DFT results

Task: estimate the G0W0 with spin-orbit coupling result for Hf4MgSr23O32 in Cmmm, orthorhombic.
Answer: computed band gap Eg 5.77 eV